Relaxed structures from a DFT study of Al on Zr's site next to F on O's site in HfZrO4 (Pc)

They can include metastable forms and reference structures, such as a clean host or a free molecule. Learned potentials proposed many of the starting structures, and made any amorphous part.

A periodic cell (AlFHf24O95Zr23), relaxed in HSE06:
144
Lattice="-5.2703 -10.0914 5.0721 -5.2277 5.0457 -10.1443 5.2845 -5.0457 -10.1443" pbc="T T T"
Zr -0.11 -1.192 -17.735
O -1.374 0.19 -16.482
O -1.371 -4.865 -16.426
O -0.681 -2.2 -15.952
Hf 0.23 -3.908 -15.166
Hf -2.4 -1.182 -15.228
Hf -2.351 -6.232 -15.133
O -3.778 -0.184 -13.962
O -3.757 -5.204 -13.936
O -1.037 -4.958 -13.851
O -1.164 0.173 -13.949
O -4.51 -7.895 -13.407
O -4.523 -2.874 -13.404
O 0.749 -2.82 -13.423
O -1.888 -2.201 -13.437
O -1.853 -7.194 -13.302
Zr -2.744 -8.888 -12.654
Zr -5.375 -6.22 -12.662
Zr -2.732 -3.863 -12.659
Zr 2.498 -3.885 -12.69
Zr -0.122 -1.184 -12.677
Zr -2.748 1.177 -12.685
Al -0.406 -6.194 -12.429
O 1.103 -5.285 -11.558
O -4.022 -10.262 -11.401
O -1.39 -9.912 -11.39
O -4.028 -5.226 -11.384
O -1.427 -4.916 -11.386
O 3.846 -4.888 -11.406
O -4.004 -0.176 -11.414
O -1.383 0.188 -11.402
O -5.945 -7.228 -10.864
O -0.7 -7.234 -10.874
O -3.323 -2.852 -10.868
O 1.923 -2.894 -10.857
O -5.944 -2.183 -10.858
O -0.712 -2.218 -10.894
O -3.328 2.211 -10.887
O -3.333 -7.906 -10.849
Hf 2.806 -6.231 -10.162
Hf 0.189 -3.918 -10.197
Hf -2.438 -11.28 -10.134
Hf -5.064 -8.921 -10.142
Hf 0.183 -8.899 -10.127
Hf -2.456 -6.237 -10.108
Hf -5.059 -3.864 -10.129
Hf -2.418 -1.173 -10.142
Hf -5.043 1.178 -10.136
O -3.802 -10.261 -8.873
O -1.177 -9.909 -8.862
O -3.804 -5.216 -8.852
O 1.44 -5.23 -8.933
O -6.423 -4.868 -8.865
O -1.182 -4.863 -8.865
O 4.08 -4.873 -8.88
O -3.798 -0.171 -8.894
O -6.429 0.186 -8.861
O -1.16 0.178 -8.879
O -1.89 -12.285 -8.356
O 3.342 -7.226 -8.353
O 0.724 -2.87 -8.365
O -4.523 2.197 -8.376
O -4.532 -7.913 -8.336
O 0.717 -7.912 -8.326
O -7.157 -7.23 -8.343
O -1.908 -7.232 -8.327
O -4.531 -2.862 -8.324
O -7.159 -2.179 -8.343
O -1.911 -2.168 -8.333
Zr -0.134 -11.27 -7.594
Zr -2.764 -8.918 -7.591
Zr 2.493 -8.913 -7.583
Zr -5.395 -6.243 -7.608
Zr -0.15 -6.232 -7.599
Zr 2.481 -3.867 -7.629
Zr -8.02 -3.846 -7.588
Zr -2.759 -3.846 -7.588
Zr -5.391 -1.173 -7.6
Zr -0.122 -1.195 -7.61
Zr -2.767 1.191 -7.6
O 1.23 -5.226 -6.36
O -4.026 -0.183 -6.374
O -4.026 -10.282 -6.323
O 1.228 -10.276 -6.318
O -1.404 -9.918 -6.319
O -9.288 -5.219 -6.325
O -4.036 -5.235 -6.316
O -6.641 -4.856 -6.317
O -1.41 -4.864 -6.315
O -1.384 0.2 -6.336
O -3.347 2.221 -5.851
O -0.715 -12.294 -5.796
O -3.334 -7.887 -5.793
O 1.907 -7.892 -5.801
O -5.968 -7.232 -5.798
O -0.721 -7.228 -5.778
O -8.567 -2.853 -5.753
O -3.358 -2.851 -5.765
O 1.926 -2.854 -5.812
O -5.961 -2.206 -5.805
O -0.695 -2.204 -5.822
Hf 0.192 -13.957 -5.053
Hf -2.448 -11.292 -5.064
Hf -5.064 -8.907 -5.068
Hf 0.191 -8.92 -5.068
Hf -7.7 -6.223 -5.055
Hf -5.096 -3.891 -5.124
Hf 0.196 -3.873 -5.08
Hf -2.426 -1.156 -5.086
Hf -2.445 -6.205 -5.04
O -3.641 -0.007 -3.95
O -3.809 -10.254 -3.801
O -1.183 -9.914 -3.798
O -9.058 -5.209 -3.797
O -3.808 -5.038 -3.781
O -1.161 -4.87 -3.788
O -6.414 -4.828 -3.787
O -1.106 0.143 -3.8
O -1.917 -12.269 -3.263
O -4.525 -7.86 -3.293
O -7.164 -7.21 -3.274
O 0.712 -2.865 -3.287
O -1.952 -2.184 -3.277
O -1.933 -7.198 -3.249
F -4.64 -2.564 -3.179
Zr -2.774 -8.905 -2.528
Zr -5.408 -6.216 -2.505
Zr -0.129 -6.243 -2.531
Zr -2.696 -3.846 -2.456
Zr -0.133 -1.187 -2.525
O -4.035 -10.269 -1.259
O -1.415 -9.898 -1.253
O -4.039 -5.214 -1.253
O -1.401 -4.871 -1.248
O -0.748 -2.225 -0.758
O -3.347 -7.892 -0.729
O -5.97 -7.234 -0.729
O -3.351 -2.877 -0.71
Hf -2.455 -11.267 0.003
Hf -5.075 -8.918 0.011
Hf -2.463 -6.227 0.02
O -3.796 -10.259 1.276
O -3.83 -5.222 1.279
O -4.544 -7.904 1.815

A periodic cell (AlFHf24O95Zr23, charge -1, net moment 1 μB), relaxed in HSE06:
144
Lattice="-5.2703 -10.0914 5.0721 -5.2277 5.0457 -10.1443 5.2845 -5.0457 -10.1443" pbc="T T T"
Zr -0.106 -1.193 -17.734
O -1.373 0.194 -16.48
O -1.375 -4.857 -16.424
O -0.676 -2.189 -15.94
Hf 0.23 -3.902 -15.168
Hf -2.4 -1.178 -15.226
Hf -2.357 -6.225 -15.137
O -3.776 -0.182 -13.961
O -3.76 -5.201 -13.931
O -1.041 -4.949 -13.856
O -1.162 0.176 -13.948
O -4.516 -7.899 -13.405
O -4.524 -2.868 -13.399
O 0.746 -2.812 -13.416
O -1.889 -2.192 -13.43
O -1.874 -7.179 -13.297
Zr -2.746 -8.883 -12.661
Zr -5.376 -6.22 -12.663
Zr -2.736 -3.856 -12.661
Zr 2.507 -3.877 -12.688
Zr -0.118 -1.176 -12.673
Zr -2.748 1.176 -12.684
Al -0.407 -6.187 -12.442
O 1.111 -5.28 -11.559
O -4.016 -10.259 -11.402
O -1.382 -9.919 -11.4
O -4.023 -5.23 -11.388
O -1.42 -4.905 -11.394
O 3.851 -4.875 -11.4
O -3.992 -0.185 -11.415
O -1.378 0.195 -11.4
O -5.943 -7.232 -10.861
O -0.701 -7.227 -10.883
O -3.314 -2.859 -10.86
O 1.925 -2.889 -10.851
O -5.939 -2.199 -10.867
O -0.707 -2.212 -10.89
O -3.328 2.207 -10.887
O -3.33 -7.909 -10.847
Hf 0.209 -8.917 -10.169
Hf 0.192 -3.917 -10.199
Hf -2.425 -11.281 -10.135
Hf -5.061 -8.922 -10.143
Hf -2.445 -6.238 -10.119
Hf 2.817 -6.217 -10.146
Hf -5.057 -3.869 -10.133
Hf -2.418 -1.168 -10.143
Hf -5.052 1.168 -10.147
O -3.8 -10.26 -8.873
O -1.176 -9.904 -8.873
O -3.804 -5.22 -8.861
O 1.438 -5.224 -8.929
O -6.424 -4.87 -8.872
O -1.181 -4.862 -8.874
O 4.078 -4.868 -8.876
O -3.797 -0.167 -8.896
O -6.428 0.189 -8.851
O -1.163 0.181 -8.878
O 0.72 -2.87 -8.361
O -4.526 2.196 -8.372
O -1.891 -12.272 -8.349
O -4.535 -7.916 -8.335
O 0.708 -7.914 -8.316
O -7.158 -7.231 -8.342
O -1.917 -7.225 -8.329
O 3.341 -7.212 -8.327
O -4.533 -2.862 -8.328
O -7.155 -2.183 -8.32
O -1.914 -2.168 -8.337
Zr -0.128 -11.255 -7.599
Zr -2.76 -8.916 -7.595
Zr 2.483 -8.907 -7.582
Zr -5.395 -6.243 -7.614
Zr -0.152 -6.241 -7.603
Zr 2.475 -3.863 -7.621
Zr -8.029 -3.849 -7.593
Zr -2.761 -3.849 -7.598
Zr -5.392 -1.171 -7.595
Zr -0.13 -1.194 -7.608
Zr -2.763 1.2 -7.599
O 1.225 -5.23 -6.357
O -4.034 -0.175 -6.374
O -4.022 -10.277 -6.319
O 1.226 -10.273 -6.302
O -1.403 -9.915 -6.323
O -9.287 -5.219 -6.324
O -4.039 -5.229 -6.333
O -6.641 -4.857 -6.327
O -1.417 -4.864 -6.328
O -1.389 0.192 -6.333
O -3.351 2.23 -5.856
O -0.713 -12.289 -5.792
O -3.334 -7.885 -5.793
O 1.909 -7.891 -5.788
O -5.966 -7.226 -5.796
O -0.724 -7.232 -5.786
O -3.361 -2.852 -5.773
O 1.928 -2.861 -5.805
O -5.969 -2.201 -5.806
O -0.697 -2.21 -5.823
O -8.569 -2.854 -5.748
Hf 0.191 -13.958 -5.06
Hf -2.446 -11.286 -5.063
Hf -5.057 -8.894 -5.055
Hf 0.187 -8.911 -5.06
Hf -7.705 -6.222 -5.056
Hf -5.102 -3.891 -5.137
Hf 0.18 -3.883 -5.073
Hf -2.424 -1.167 -5.064
Hf -2.449 -6.193 -5.035
O -3.628 0.029 -3.961
O -3.811 -10.255 -3.798
O -1.183 -9.918 -3.801
O -9.068 -5.212 -3.797
O -3.853 -5.081 -3.803
O -1.164 -4.902 -3.817
O -6.444 -4.795 -3.801
O -1.101 0.162 -3.792
O -1.921 -12.269 -3.258
O -4.528 -7.863 -3.273
O -7.158 -7.199 -3.277
O -1.935 -7.211 -3.252
O 0.71 -2.876 -3.282
F -4.644 -2.428 -3.27
O -1.944 -2.152 -3.275
Zr -2.781 -8.901 -2.515
Zr -5.39 -6.162 -2.511
Zr -0.149 -6.223 -2.533
Zr -0.152 -1.202 -2.529
Zr -2.806 -3.823 -2.404
O -4.04 -10.289 -1.259
O -1.409 -9.914 -1.259
O -3.983 -5.374 -1.164
O -1.378 -4.873 -1.235
O -3.309 -7.955 -0.687
O -5.973 -7.244 -0.724
O -0.74 -2.206 -0.733
O -3.34 -2.882 -0.625
Hf -2.459 -11.268 0.001
Hf -5.073 -8.914 0.008
Hf -2.445 -6.232 0.022
O -3.8 -10.272 1.279
O -3.825 -5.223 1.311
O -4.548 -7.903 1.824

A periodic cell (AlFHf24O95Zr23, charge -2), relaxed in HSE06:
144
Lattice="-5.2703 -10.0914 5.0721 -5.2277 5.0457 -10.1443 5.2845 -5.0457 -10.1443" pbc="T T T"
Zr -0.104 -1.192 -17.736
O -1.379 0.195 -16.476
O -1.378 -4.852 -16.426
O -0.674 -2.183 -15.932
Hf 0.228 -3.899 -15.17
Hf -2.4 -1.178 -15.225
Hf -2.36 -6.222 -15.141
O -3.768 -0.18 -13.96
O -3.762 -5.2 -13.932
O -1.044 -4.942 -13.86
O -1.161 0.179 -13.945
O -4.518 -7.9 -13.402
O -4.518 -2.865 -13.4
O 0.743 -2.805 -13.411
O -1.887 -2.186 -13.424
O -1.884 -7.165 -13.292
Zr -2.748 -8.88 -12.665
Zr -5.381 -6.216 -12.667
Zr -2.735 -3.853 -12.665
Zr 2.505 -3.876 -12.677
Zr -0.115 -1.166 -12.665
Zr -2.743 1.178 -12.68
Al -0.411 -6.192 -12.446
O 1.11 -5.279 -11.559
O -4.03 -10.255 -11.4
O -1.428 -9.944 -11.381
O -4.018 -5.231 -11.395
O -1.416 -4.894 -11.398
O 3.848 -4.873 -11.392
O -3.982 -0.191 -11.413
O -1.378 0.197 -11.396
O -5.946 -7.233 -10.865
O -0.711 -7.215 -10.883
O -3.306 -2.862 -10.857
O -5.926 -2.204 -10.873
O -0.702 -2.207 -10.883
O -3.327 2.207 -10.888
O -3.334 -7.908 -10.845
O 1.923 -2.886 -10.843
Hf 0.215 -8.944 -10.244
Hf 0.19 -3.916 -10.199
Hf -5.05 1.166 -10.151
Hf -2.432 -11.295 -10.122
Hf -5.064 -8.92 -10.145
Hf -2.438 -6.24 -10.126
Hf 2.82 -6.22 -10.136
Hf -5.053 -3.876 -10.14
Hf -2.416 -1.165 -10.142
O -3.808 -10.261 -8.868
O -1.185 -9.905 -8.878
O -3.807 -5.219 -8.869
O 1.439 -5.218 -8.929
O -6.426 -4.87 -8.88
O -1.182 -4.861 -8.88
O 4.073 -4.861 -8.871
O -3.79 -0.16 -8.893
O -1.159 0.183 -8.874
O -6.424 0.189 -8.848
O 0.714 -2.871 -8.352
O -4.528 2.194 -8.366
O -1.897 -12.272 -8.328
O -4.535 -7.915 -8.339
O 0.718 -7.902 -8.322
O -7.159 -7.232 -8.348
O -1.923 -7.218 -8.328
O 3.342 -7.206 -8.316
O -4.533 -2.858 -8.337
O -7.148 -2.187 -8.292
O -1.914 -2.168 -8.336
Zr -0.129 -11.243 -7.61
Zr -2.755 -8.918 -7.603
Zr 2.467 -8.905 -7.592
Zr -0.149 -6.251 -7.613
Zr -5.396 -6.241 -7.62
Zr -8.038 -3.857 -7.594
Zr -2.764 -3.851 -7.603
Zr 2.472 -3.861 -7.618
Zr -5.384 -1.168 -7.586
Zr -0.134 -1.191 -7.6
Zr -2.749 1.217 -7.6
O 1.224 -5.232 -6.357
O -4.038 -0.175 -6.368
O -4.019 -10.269 -6.31
O 1.224 -10.273 -6.297
O -1.4 -9.912 -6.326
O -9.292 -5.218 -6.323
O -4.043 -5.222 -6.347
O -6.64 -4.858 -6.339
O -1.419 -4.862 -6.336
O -1.398 0.186 -6.324
O -3.357 2.23 -5.861
O -0.713 -12.283 -5.783
O -3.327 -7.88 -5.803
O 1.914 -7.894 -5.783
O -5.966 -7.223 -5.806
O -0.715 -7.236 -5.795
O 1.927 -2.861 -5.801
O -3.365 -2.849 -5.786
O -5.97 -2.196 -5.804
O -0.701 -2.211 -5.81
O -8.568 -2.857 -5.74
Hf 0.187 -13.957 -5.061
Hf -2.446 -11.277 -5.062
Hf 0.187 -8.909 -5.057
Hf -5.11 -3.887 -5.14
Hf 0.177 -3.888 -5.072
Hf -5.043 -8.867 -5.026
Hf -7.701 -6.219 -5.047
Hf -2.441 -6.192 -5.042
Hf -2.429 -1.18 -5.042
O -3.621 0.051 -3.964
O -3.811 -10.258 -3.788
O -1.184 -9.918 -3.806
O -9.083 -5.216 -3.794
O -3.844 -5.101 -3.84
O -1.15 -4.921 -3.838
O -6.489 -4.759 -3.833
O -1.101 0.15 -3.783
O -1.925 -12.267 -3.256
O -4.504 -7.846 -3.272
O -7.156 -7.191 -3.285
O -1.919 -7.214 -3.256
O 0.704 -2.886 -3.274
F -4.637 -2.359 -3.333
O -1.969 -2.171 -3.247
Zr -2.801 -8.878 -2.504
Zr -0.149 -6.208 -2.539
Zr -5.367 -6.047 -2.48
Zr -0.165 -1.218 -2.521
Zr -2.919 -3.854 -2.372
O -4.047 -10.298 -1.254
O -1.401 -9.92 -1.266
O -1.359 -4.86 -1.247
O -3.899 -5.489 -1.118
O -5.973 -7.245 -0.688
O -0.724 -2.187 -0.703
O -3.279 -8.004 -0.64
O -3.325 -2.887 -0.601
Hf -2.463 -11.26 -0.004
Hf -5.076 -8.908 0.016
Hf -2.405 -6.243 0.04
O -3.803 -10.287 1.287
O -3.83 -5.231 1.322
O -4.556 -7.912 1.844

A periodic cell (AlFHf24O95Zr23), relaxed in DD-r2SCAN (20.5% exact exchange):
144
Lattice="-5.2573 -10.0683 5.0593 -5.2122 5.0342 -10.1186 5.2723 -5.0342 -10.1186" pbc="T T T"
Zr -0.108 -1.189 -17.688
O -1.358 -4.852 -16.381
O -1.361 0.192 -16.436
O -0.676 -2.194 -15.896
Hf -2.394 -1.179 -15.186
Hf -2.344 -6.217 -15.091
Hf 0.229 -3.904 -15.125
O -3.754 -5.202 -13.898
O -3.776 -0.193 -13.926
O -1.168 0.178 -13.913
O -1.042 -4.94 -13.813
O -4.504 -7.888 -13.359
O -4.518 -2.881 -13.356
O 0.74 -2.827 -13.376
O -1.891 -2.186 -13.389
O -1.845 -7.169 -13.254
Zr 2.491 -3.882 -12.656
Zr -2.734 -8.869 -12.62
Zr -5.36 -6.205 -12.627
Zr -2.721 -3.859 -12.625
Zr -0.121 -1.182 -12.642
Zr -2.74 1.172 -12.649
Al -0.4 -6.183 -12.39
O 1.107 -5.284 -11.523
O -4.003 -10.244 -11.368
O -1.379 -9.887 -11.357
O -4.008 -5.22 -11.351
O -1.413 -4.906 -11.355
O 3.844 -4.874 -11.372
O -3.986 -0.181 -11.381
O -1.372 0.189 -11.369
O -0.707 -2.212 -10.851
O -3.32 -7.893 -10.806
O -5.926 -7.209 -10.82
O -0.694 -7.217 -10.836
O -3.311 -2.852 -10.824
O 1.922 -2.896 -10.813
O -5.925 -2.175 -10.814
O -3.317 2.2 -10.843
Hf 0.187 -3.913 -10.167
Hf -2.433 -11.253 -10.105
Hf -5.051 -8.904 -10.113
Hf 0.181 -8.883 -10.097
Hf -2.45 -6.222 -10.081
Hf 2.795 -6.215 -10.135
Hf -5.046 -3.859 -10.1
Hf -2.414 -1.17 -10.113
Hf -5.032 1.172 -10.109
O 1.426 -5.228 -8.908
O 4.061 -4.855 -8.857
O -3.797 -0.18 -8.87
O -1.166 0.184 -8.856
O -3.801 -10.247 -8.85
O -1.183 -9.882 -8.839
O -3.802 -5.213 -8.828
O -6.414 -4.85 -8.842
O -1.187 -4.846 -8.842
O -6.42 0.192 -8.839
O -1.893 -12.249 -8.322
O -4.529 -7.908 -8.301
O 0.706 -7.907 -8.291
O -7.146 -7.204 -8.308
O -1.91 -7.207 -8.294
O 3.324 -7.2 -8.319
O -4.527 -2.868 -8.289
O 0.713 -2.876 -8.33
O -7.148 -2.164 -8.309
O -1.915 -2.154 -8.298
O -4.519 2.18 -8.341
Zr -0.134 -11.245 -7.571
Zr -2.757 -8.901 -7.569
Zr 2.487 -8.895 -7.561
Zr -5.38 -6.228 -7.585
Zr -0.148 -6.218 -7.577
Zr 2.475 -3.861 -7.606
Zr -7.997 -3.84 -7.566
Zr -2.751 -3.841 -7.566
Zr -5.377 -1.17 -7.58
Zr -0.123 -1.192 -7.586
Zr -2.76 1.185 -7.579
O -4.009 -0.188 -6.354
O -4.008 -10.265 -6.302
O 1.234 -10.259 -6.296
O -1.393 -9.893 -6.299
O -9.256 -5.212 -6.305
O -4.019 -5.227 -6.294
O 1.234 -5.22 -6.339
O -1.399 -4.852 -6.295
O -6.617 -4.844 -6.298
O -1.374 0.202 -6.315
O -0.711 -12.264 -5.765
O -3.323 -7.874 -5.763
O 1.904 -7.88 -5.77
O -5.95 -7.213 -5.766
O 1.923 -2.853 -5.781
O -5.942 -2.198 -5.776
O -0.692 -2.196 -5.79
O -3.337 2.21 -5.82
O -0.717 -7.21 -5.747
O -8.541 -2.853 -5.72
O -3.346 -2.85 -5.733
Hf -5.053 -8.891 -5.052
Hf 0.189 -8.904 -5.051
Hf -5.084 -3.882 -5.105
Hf 0.193 -3.868 -5.063
Hf -2.423 -1.152 -5.069
Hf 0.189 -13.929 -5.037
Hf -2.444 -11.266 -5.048
Hf -7.682 -6.208 -5.039
Hf -2.441 -6.19 -5.024
O -3.645 -0.022 -3.932
O -3.809 -10.24 -3.79
O -1.19 -9.886 -3.788
O -9.044 -5.206 -3.786
O -3.809 -5.037 -3.768
O -1.169 -4.851 -3.778
O -6.406 -4.809 -3.776
O -1.114 0.15 -3.789
O -4.523 -7.855 -3.272
O -7.154 -7.184 -3.252
O 0.701 -2.87 -3.265
O -1.954 -2.168 -3.255
O -1.921 -12.232 -3.24
O -1.939 -7.172 -3.227
F -4.629 -2.573 -3.158
Zr -2.768 -8.888 -2.519
Zr -5.394 -6.201 -2.497
Zr -0.131 -6.228 -2.522
Zr -0.134 -1.183 -2.516
Zr -2.695 -3.837 -2.449
O -4.018 -10.25 -1.252
O -1.405 -9.873 -1.245
O -4.025 -5.206 -1.245
O -1.394 -4.857 -1.243
O -3.337 -7.879 -0.712
O -5.953 -7.215 -0.712
O -3.342 -2.875 -0.692
O -0.746 -2.216 -0.741
Hf -2.451 -11.24 0.006
Hf -5.064 -8.9 0.014
Hf -2.459 -6.211 0.021
O -3.797 -10.244 1.273
O -3.83 -5.218 1.277
O -4.542 -7.898 1.825

A periodic cell (AlFHf24O95Zr23, charge -1, net moment 1 μB), relaxed in DD-r2SCAN (20.5% exact exchange):
144
Lattice="-5.2573 -10.0683 5.0593 -5.2122 5.0342 -10.1186 5.2723 -5.0342 -10.1186" pbc="T T T"
Zr -0.104 -1.191 -17.689
O -1.363 -4.844 -16.382
O -1.361 0.195 -16.437
O -0.672 -2.182 -15.887
Hf -2.396 -1.174 -15.188
Hf -2.351 -6.211 -15.099
Hf 0.229 -3.897 -15.13
O -3.758 -5.199 -13.897
O -3.775 -0.192 -13.928
O -1.168 0.181 -13.916
O -1.044 -4.934 -13.821
O -4.51 -7.893 -13.36
O -4.521 -2.875 -13.354
O 0.737 -2.819 -13.371
O -1.892 -2.179 -13.385
O -1.87 -7.155 -13.253
Zr 2.5 -3.874 -12.657
Zr -2.742 1.17 -12.652
Zr -2.737 -8.866 -12.629
Zr -5.361 -6.206 -12.632
Zr -2.727 -3.852 -12.63
Zr -0.118 -1.174 -12.643
Al -0.402 -6.176 -12.41
O 1.116 -5.28 -11.527
O -3.998 -10.241 -11.372
O -1.371 -9.896 -11.371
O -4.004 -5.224 -11.359
O -1.406 -4.897 -11.367
O 3.85 -4.862 -11.37
O -3.975 -0.191 -11.386
O -1.367 0.195 -11.37
O -0.695 -7.213 -10.852
O -0.703 -2.206 -10.85
O -3.318 -7.897 -10.806
O -5.924 -7.213 -10.82
O -3.302 -2.86 -10.819
O 1.924 -2.891 -10.81
O -5.921 -2.193 -10.826
O -3.318 2.196 -10.846
Hf 0.189 -3.913 -10.173
Hf -2.421 -11.254 -10.11
Hf -5.049 -8.906 -10.117
Hf 0.206 -8.901 -10.14
Hf -2.439 -6.223 -10.096
Hf 2.806 -6.201 -10.122
Hf -5.045 -3.865 -10.108
Hf -2.414 -1.167 -10.118
Hf -5.043 1.161 -10.123
O -3.799 -10.246 -8.853
O -1.181 -9.877 -8.853
O 1.424 -5.223 -8.907
O -6.416 -4.854 -8.851
O 4.058 -4.851 -8.856
O -1.187 -4.847 -8.856
O -3.797 -0.178 -8.876
O -1.17 0.186 -8.858
O -3.803 -5.219 -8.841
O -6.42 0.194 -8.83
O -1.896 -12.236 -8.318
O -4.533 -7.912 -8.301
O 0.695 -7.911 -8.282
O -7.148 -7.205 -8.31
O -1.92 -7.201 -8.301
O 3.322 -7.185 -8.295
O -4.53 -2.87 -8.297
O 0.709 -2.876 -8.331
O -7.145 -2.169 -8.29
O -1.918 -2.155 -8.306
O -4.523 2.178 -8.342
Zr -0.128 -11.232 -7.579
Zr -2.752 -8.899 -7.576
Zr 2.477 -8.89 -7.564
Zr -5.381 -6.229 -7.593
Zr -0.152 -6.227 -7.583
Zr 2.469 -3.858 -7.601
Zr -8.007 -3.845 -7.575
Zr -2.754 -3.844 -7.58
Zr -5.379 -1.169 -7.577
Zr -0.131 -1.193 -7.588
Zr -2.758 1.192 -7.581
O -4.017 -0.181 -6.357
O -4.005 -10.261 -6.303
O 1.231 -10.257 -6.284
O -1.393 -9.891 -6.306
O -9.256 -5.212 -6.307
O -4.022 -5.22 -6.315
O 1.228 -5.224 -6.339
O -1.407 -4.853 -6.313
O -6.618 -4.846 -6.31
O -1.38 0.193 -6.316
O -0.71 -12.259 -5.764
O -3.325 -7.872 -5.766
O 1.905 -7.879 -5.76
O -5.949 -7.208 -5.767
O -0.722 -7.214 -5.758
O 1.924 -2.861 -5.777
O -5.952 -2.195 -5.782
O -0.693 -2.203 -5.796
O -3.342 2.22 -5.83
O -8.544 -2.854 -5.72
O -3.35 -2.851 -5.746
Hf -2.442 -11.261 -5.051
Hf -5.089 -3.882 -5.12
Hf 0.176 -3.878 -5.058
Hf -2.421 -1.163 -5.051
Hf 0.188 -13.931 -5.047
Hf -5.047 -8.881 -5.044
Hf 0.185 -8.895 -5.047
Hf -7.687 -6.207 -5.044
Hf -2.447 -6.177 -5.021
O -3.631 0.018 -3.949
O -3.811 -10.242 -3.792
O -1.19 -9.89 -3.794
O -9.053 -5.21 -3.789
O -3.856 -5.081 -3.793
O -1.172 -4.886 -3.811
O -6.434 -4.779 -3.792
O -1.109 0.173 -3.785
O -4.528 -7.862 -3.254
O -7.15 -7.174 -3.258
O 0.698 -2.882 -3.263
F -4.637 -2.426 -3.264
O -1.946 -2.129 -3.259
O -1.926 -12.232 -3.239
O -1.943 -7.187 -3.233
Zr -2.773 -8.886 -2.51
Zr -5.379 -6.157 -2.507
Zr -0.153 -6.208 -2.527
Zr -0.154 -1.197 -2.524
Zr -2.805 -3.81 -2.399
O -4.023 -10.271 -1.255
O -1.4 -9.89 -1.254
O -3.977 -5.364 -1.164
O -1.371 -4.863 -1.23
O -3.301 -7.941 -0.673
O -5.959 -7.228 -0.712
O -0.739 -2.2 -0.719
O -3.331 -2.881 -0.602
Hf -2.456 -11.243 0.002
Hf -5.062 -8.898 0.007
Hf -2.443 -6.218 0.021
O -3.802 -10.258 1.273
O -3.825 -5.22 1.304
O -4.545 -7.897 1.829
